Compound; Space group; Theory; Remark; Result
B4P2AsSb; R3m; PBEsol; doubtful: the gap is so narrow that the bands may be inverted; reciprocal of the direction-averaged inverse hole effective mass 0.296 m0
LaSc2O4I; P4/mmm; SCAN; doubtful: the cell isn't fully relaxed; reciprocal of the direction-averaged inverse hole effective mass 0.599 m0
Al2Ca3Se6; R3; r2SCAN+rVV10; doubtful; reciprocal of the direction-averaged inverse hole effective mass 2.578 m0
RbCsTe; F-43m; r²SCAN; doubtful; reciprocal of the direction-averaged inverse hole effective mass 2.245 m0
Cu2NaPSeS3; Cm; r²SCAN; doubtful; reciprocal of the direction-averaged inverse hole effective mass 0.796 m0
Zn2As3Br; C2/c; PBEsol; -; "reciprocal of the direction-averaged inverse hole effective mass 0.513 m0; Voigt–Reuss–Hill shear modulus 28.25 GPa; Hill Young's modulus EH 70.73 GPa; Poisson's ratio from the Hill-averaged bulk and shear moduli 0.252; longitudinal acoustic velocity (polycrystalline average) 3.945 km s⁻¹"
ScGaLi2O4; I-4; LDA+U; doubtful; reciprocal of the direction-averaged inverse hole effective mass 4.953 m0
Cd4Br3Cl5; Pm; HSE06+D3(BJ); doubtful; reciprocal of the direction-averaged inverse hole effective mass 1.193 m0